First-principles data

formula	space group	system	theory	remark	total magnetic moment per atom [μ_B/atom]
δ-NbNi$_3$	-	-	GGA-PBE	-	0.00
LiFe$_2$VO$_6$ (lithium iron vanadium oxide)	R3, #146	-	r2SCAN+U	-	0.00
SnB$_2$O$_3$F$_2$	P31m, #157	-	GGA-PBE	-	0.00
BeCO$_3$	R3, #146	-	r2SCAN0	-	0.00
intermetallic La$_4$Y$_2$OsPb$_2$	Immm, #71	-	r²SCAN	-	0.00
ZnTe (zinc telluride)	C2/c, #15	-	GGA-PBE	-	0.00
TiN (titanium nitride)	P6$_3$/mmc, #194	-	r²SCAN	-	0.00
FrRbHfF$_6$ (francium rubidium hafnium fluoride)	P3m1, #156	-	r²SCAN	-	0.00
KPdF$_3$ (potassium palladium fluoride)	Pnma, #62	-	GGA-PBE	-	0.00
Sr$_4$Mn$_2$Mo$_2$O$_{11}$ (strontium manganese molybdenum oxide)	P1, #1	-	r2SCAN+U	-	0.00
RbInSe$_2$ (rubidium indium selenide)	I4/mcm, #140	-	GGA-PBE	-	0.00
CeMg8Zr	P-6m2	-	GGA-PBE	-	0.00
Bi$_2$Ge$_2$Te$_5$	P3m1, #156	-	r2SCAN+rVV10	-	0.00
Zr2RhZn	Fm-3m	-	r²SCAN	-	0.00
CoF3	Pnma	-	r2SCAN+U	-	0.00
Ca$_2$CoAlO$_5$ (calcium cobalt aluminum oxide)	P1, #1	-	r2SCAN+U	-	0.00
AgF2	Pbca	-	HSE	-	0.00
Ac2InSe4Cl	C2/m	-	r2SCAN+rVV10	-	0.00
half-Heusler TiPtSn	F-43m	no spin	r²SCAN	-	0.00
Ca(H2PO4)2·H2O	P-1	-	r2SCAN+rVV10	-	0.00
LiMnVO$_5$ (lithium manganese vanadium oxide)	R3, #146	-	r2SCAN+U	the magnetic order is undecided	0.38
CsNaBi$_2$O$_4$ (cesium sodium bismuth oxide)	C2, #5	-	HSEsol	-	0.00
BaMnTc2O6	P42mc	-	r2SCAN+U	-	0.00
KBaPO$_4$	Pnma, #62	-	r²SCAN	-	0.00